Computed values

r2SCAN+rVV10 predicts that amorphous Al71Si29 oxide (remark: a learned potential made the glass) has a density of 2.915 g/cc, a Young's modulus E of 122 GPa, a mean cationic coordination number ⟨CN⟩ of 4.44, an avg. bond length of 1.767 Å and a formation energy per atom of -3.11 eV atom⁻¹.
r2SCAN+rVV10 gives a-Ge25Sb37Se38 (remark: a learned potential made the glass) a density of 5.347 g/cc, a Young's modulus E of 30.9 GPa, a ⟨CN⟩ of 2.97, an avg. bond length of 2.635 Å and a formation energy per atom of -0.0548 eV atom⁻¹.
r²SCAN predicts that amorphous Ga51Si30Zn19 oxide (remark: a learned potential made the glass) has an ε_s of 9.01.
r2SCAN+rVV10 gives a-Ga12Ge46Sb11Se31 (remark: a learned potential made the glass) a density of 5.099 g/cc, a Young's modulus E of 47.8 GPa, a ⟨CN⟩ of 3.44, an avg. bond length of 2.522 Å and a formation energy per atom of -0.0957 eV atom⁻¹.
r2SCAN with HSE06's shift predicts that amorphous Ge32Sn14As11Te43 (remark: a learned potential made the glass) has a n (λ = 1550 nm) of 4.751.
r2SCAN with HSE06's shift predicts that amorphous Al46Hf27Y27 oxynitride with 46% N (remark: a learned potential made the glass) has a calculated optical band gap (Tauc) of 3.70 eV and a n (λ = 633 nm) of 2.169.
r²SCAN predicts that amorphous 58HfO2·34TiO2·8SrO (remark: a learned potential made the glass) has an ε_s of 20.4.
r²SCAN predicts that a-Si58H42 (2.090 g/cm3) (remark: a learned potential made the glass) has an ε_s of 11.8.
r2SCAN with HSE06's shift predicts that amorphous 30.8Al2O3·46.2SiO2·23.1Y2O3 (remark: a learned potential made the glass) has a calculated optical band gap (Tauc) of 6.10 eV and a n (λ = 633 nm) of 1.712.
r2SCAN+rVV10 gives amorphous 61.7In2O3·12.2Ga2O3·13.9SnO2·12.2ZnO (remark: a learned potential made the glass) a density of 6.663 g/cc, a Young's modulus E of 108 GPa, a mean cationic coordination number ⟨CN⟩ of 5.47, an avg. bond length of 2.116 Å and a formation energy per atom of -1.80 eV atom⁻¹.
r2SCAN+rVV10 predicts that a-Si0.5B0.32Y0.18O0.751N0.666 (remark: a learned potential made the glass) has a density of 3.063 g/cc, a Young's modulus E of 110 GPa, a mean cationic coordination number ⟨CN⟩ of 4.04, an avg. bond length of 1.808 Å and a formation energy per atom of -2.10 eV atom⁻¹.
r2SCAN with HSE06's shift gives a-Ge32Te8Se60 (remark: a learned potential made the glass) a n (λ = 1550 nm) of 2.579.
r2SCAN+rVV10 gives amorphous As37Ge16Se30S17 (remark: a learned potential made the glass) a density of 4.066 g/cc, a Young's modulus E of 19.9 GPa, a ⟨CN⟩ of 2.70, an avg. bond length of 2.392 Å and a formation energy per atom of -0.0880 eV atom⁻¹.
r2SCAN+rVV10 gives a-Si0.8Al0.2O0.872N0.685 (remark: a learned potential made the glass) a density of 2.831 g/cc, a Young's modulus E of 160 GPa, a mean cationic coordination number ⟨CN⟩ of 4.04, an avg. bond length of 1.716 Å and a formation energy per atom of -2.08 eV atom⁻¹.
HSE06 predicts that a-Ge18Si11As6Te53.3Se11.7 (remark: a learned potential made the glass) has a calculated gap without tail states of 1.50 eV.
r2SCAN+rVV10 predicts that amorphous 75HfO2·25SrO (remark: a learned potential made the glass) has a density of 8.152 g/cc, a Young's modulus E of 119 GPa, a mean cationic coordination number ⟨CN⟩ of 6.44, an avg. bond length of 2.241 Å and a formation energy per atom of -3.66 eV atom⁻¹.
HSE06 predicts that a-As33Sb21S46 (remark: a learned potential made the glass) has a calculated gap without tail states of 2.17 eV.
r2SCAN+rVV10 predicts that a-Hf0.5La0.39Si0.11O1.475N0.22 (remark: a learned potential made the glass) has a density of 7.472 g/cc, a Young's modulus E of 109 GPa, a mean cationic coordination number ⟨CN⟩ of 6.19, an avg. bond length of 2.255 Å and a formation energy per atom of -3.39 eV atom⁻¹.
r2SCAN with HSE06's shift predicts that amorphous Sn73Ga20In7 oxide (remark: a learned potential made the glass) has a calculated optical band gap (Tauc) of 2.23 eV and a n (λ = 633 nm) of 2.076.
r2SCAN+rVV10 predicts that a-Ge18Se24S58 (remark: a learned potential made the glass) has a density of 2.976 g/cc, a Young's modulus E of 11.8 GPa, a ⟨CN⟩ of 2.36, an avg. bond length of 2.231 Å and a formation energy per atom of -0.0993 eV atom⁻¹.
r²SCAN gives a-La0.54Zr0.32Si0.14O0.812N0.612 (remark: a learned potential made the glass) an ε_s of 24.3.
HSE06 gives a-Si0.64Al0.36O0.968N0.568 (remark: a learned potential made the glass) a calculated band gap including tail states of 4.52 eV.
r2SCAN with HSE06's shift predicts that a-B0.38Si0.34Al0.28O0.767N0.602 (remark: a learned potential made the glass) has a calculated optical band gap (Tauc) of 5.29 eV and a n (λ = 633 nm) of 1.729.
r2SCAN with HSE06's shift gives a-Ge30As29Se41 (remark: a learned potential made the glass) a n (λ = 1550 nm) of 3.107.
r²SCAN gives a-Ge36Si29Se28S7 (remark: a learned potential made the glass) an ε_s of 13.0.
r²SCAN predicts that a-Si0.6Al0.23Ca0.17O0.543N0.781 (remark: a learned potential made the glass) has an ε_s of 9.10.
r2SCAN+rVV10 gives a-Al0.56B0.37Si0.07O0.644N0.594 (remark: a learned potential made the glass) a density of 2.797 g/cc, a Young's modulus E of 144 GPa, a mean cationic coordination number ⟨CN⟩ of 3.84, an avg. bond length of 1.719 Å and a formation energy per atom of -2.03 eV atom⁻¹.
r2SCAN with HSE06's shift gives amorphous Ge26As17Te39Se18 (remark: a learned potential made the glass; this method failed a lab check: Tauc gap, between like materials) a calculated optical band gap (Tauc) of 0.742 eV.
r2SCAN+rVV10 predicts that amorphous Al65Zr27Hf8 oxynitride with 50% N (remark: a learned potential made the glass) has a density of 4.579 g/cc, a Young's modulus E of 175 GPa, a mean cationic coordination number ⟨CN⟩ of 4.79, an avg. bond length of 1.985 Å and a formation energy per atom of -2.36 eV atom⁻¹.
r2SCAN+rVV10 gives amorphous 81SiO2·9.5B2O3·9.5P2O5 (remark: a learned potential made the glass) a density of 2.247 g/cc, a Young's modulus E of 60.4 GPa, a mean cationic coordination number ⟨CN⟩ of 3.88, an avg. bond length of 1.576 Å and a formation energy per atom of -2.78 eV atom⁻¹.
r2SCAN+rVV10 gives amorphous 78HfO2·22Y2O3 (remark: a learned potential made the glass) a density of 7.975 g/cc, a Young's modulus E of 142 GPa, a mean cationic coordination number ⟨CN⟩ of 6.41, an avg. bond length of 2.185 Å and a formation energy per atom of -3.80 eV atom⁻¹.
r2SCAN+rVV10 gives a-Sc0.29Hf0.27La0.27Al0.17O0.817N0.545 (remark: a learned potential made the glass) a density of 6.205 g/cc, a Young's modulus E of 125 GPa, a mean cationic coordination number ⟨CN⟩ of 5.56, an avg. bond length of 2.218 Å and a formation energy per atom of -2.81 eV atom⁻¹.